formula, symmetry, functional, B0 [GPa]
Ba2HoB2O6Cl, #11, DFT-r2SCAN, 78
Ni3S, #12, DFT-r2SCAN, 152